First-principles data

crystal  space group  system  method  surface energy γ̄ (mean of top and bottom surfaces) [J/m2]  average of the principal surface stresses (mean of both faces, tension positive) [N/m]
Zn5Ag3  Cmmm  (001) slab, outermost layer Ag2Zn2, subsurface AgZn3 and, on the other side, outermost layer AgZn3, subsurface Ag2Zn2  r²SCAN  0.91  2.6